[PBEsol ΔSCF on r2SCAN+rVV10 geometries] amorphous SiO2 surface at a coverage of 4.1 Si-CH3 groups per nm², C atom (in C5H10O2; bonded to 2 O and C, and to C of the surface) of reacted tBuCOOH (turned into C6H13O2 (with CH3 from the slab, on Si)), coverage 0.69 per nm² (remark: its lab check passed, but had no case like this; one small patch, and a learned potential made the glass; other products may be lower): C 1s binding energy (referenced to the vacuum level of the adsorbate-free surface, calibrated to one measured line) = 292.76 eV
[r2SCAN-D4//ωB97X-D3(BJ)] the gas-phase oxidative addition Ru(chd)(CO)2 + NH3 → RuH(NH2)(chd)(CO)2, chd: 1,3-cyclohexadiene (remark: the same calculation in ωB97M-V missed its lab check on activation energies; part of the path wasn't followed, so the barrier may be higher): activation enthalpy at 298 K relative to the separated reactants on the singlet surface = 88.2 kJ mol⁻¹
[ωB97X-D3(BJ)] gas-phase TS for protolytic formation of WO2(HCOO)Cl from WO2Cl2 and HCOOH with release of HCl, singlet path: H-Cl distance (forming bond) = 1.30 Å, Mayer's bond order for the nascent hydrogen-chlorine bond = 0.92
[ωB97M-V//ωB97X-D3(BJ)] gaseous ReCl3⁻, sextet, anion of: rhenium trichloride (remark: a ground state's spin is unsure; the ion may have a lower form): electronic energy of the quartet relative to the sextet = 0.09 eV
[LAK on r2SCAN geometries] amorphous Ga-Zn oxide (Ga:Zn = 1:1), O atom (bonded to 3 Ga; 3.15 Å from the defect) at an O vacancy (charge 0; the missing O was bonded to 2 Ga and 2 Zn; nearest metals Ga at 1.4 Å, Ga at 1.6 Å, Zn at 2.3 Å, Zn at 2.8 Å and Zn at 2.9 Å) (remark: such values missed their lab check; a learned potential made the glass): NQCC C_Q for ¹⁷O = 4.98 MHz
[ωB97M-V/SMD//B3LYP-D4] aqueous cleavage of the Si-Br bond of Si(SiH3)3-Br (a cluster model of silicon after a halogen's etch) by HO2⁻ (keeping its O-O bond), 3 further explicit waters, etchant at 1 mol/L, associative path (remark: this method missed its lab check; no saddle was found, so a constrained structure stands in for it; in ωB97M-V/SMD it lies below a neighboring minimum, so is no barrier from that side): Gibbs free energy of the first transition state (Si-O bond formation) relative to the separated reactants at 25 °C = 22.0 kJ mol⁻¹
[r2SCAN+rVV10] Si(100)-(2×1)-H phase with all dimers doubly occupied as H–Si–Si–H, band of the rock of CH3 bonded to Si (mixed with the antisymmetric Si-C stretch of CH3 bonded to Si; the 2nd highest in wavenumber of 3 such; 2 modes per cell) at the reacting site after the step Si-H* + SiMe3(NMe2) → Si-SiMe3* + HNMe2, 1.2 nm² cell (remark: not checked against measurements; this method's intensities are noisy on Si and Ge, and weak ones by twofold or more; the product may have lower forms): out-of-plane IR intensity per cell = 3.1 km/mol
[B2GP-PLYP-D3(BJ)//ωB97X-D3(BJ)] non-resonant production of the fragment ion pair Ir⁺ + O2CH⁻ by electron impact on gaseous Ir(O2CH) (remark: not checked against measurements; a ground state's spin is unsure): Eth (thermochemical, 0 K) = 8.47 eV
[r2SCAN+rVV10] Zn and Hf co-doped wurtzite Al0.75Sc0.25N (4.17% and 4.17% of cation sites, respectively), stress-free, one quasi-random Al32Sc12Hf2Zn2N48 cell, single domain (remark: not checked against measurements): 33 component of the piezoelectric stress tensor e = 2.34 C m⁻², 31 component of the piezoelectric stress tensor e = -0.71 C m⁻², 15 component of the piezoelectric stress tensor e = -0.29 C m⁻², substrate-clamped piezoelectric coefficient (e31,f) = -2.04 C m⁻²
[transition-state theory on ωB97M-V//r2SCAN+rVV10] amorphous Si3N4 with 4.3 NH2 and 4.3 NH per nm², bis(cyclopentadienyl)dimethylhafnium adsorbed on a full inhibitor layer of acetic acid (bound by AcOH + NH2* → C2H3O2* + NH3; 4.3 per nm²), less one molecule per cell,, 1.16 nm² cell (remark: not checked against measurements; one patch of a glass that a learned potential made; the slab has a lower form; with estimated vibrations): Arrhenius desorption activation energy of the intact molecule at 250 °C = 0.94 eV, log10(k_des/s⁻¹) for molecular desorption at 150 °C = 6.5, log10(k_des/s⁻¹) for molecular desorption at 250 °C = 8.7, log10(k_des/s⁻¹) for molecular desorption at 350 °C = 10.2
[LAK] cubic lutetium ruthenium germanide Lu4Ru7Ge6 (Im-3m, #229), r2SCAN structure: ⟨vF⟩ = 2.68 ×10⁵ m/s
[r2SCAN+rVV10] Si44N62H26 model of a-SiN:H with 20% hydrogen content, reaction Si-H + HF → Si-F + H2 of one molecule with one Si-H bond, at one 1.49 Å bond picked as typical, with the attacked Si bonded to 1 H and 3 N, and the leaving H to 1 Si, at the transition state (remark: the glass is a bond-switching model): Bader atomic charge Q of the attacked silicon centre = 3.04 e, Bader charge q(H) of the leaving atom = -0.42 e, atoms-in-molecules (AIM) net charge of the molecule's fluorine = -0.79 e, AIM charge on the hydrogen atom being transferred = 0.36 e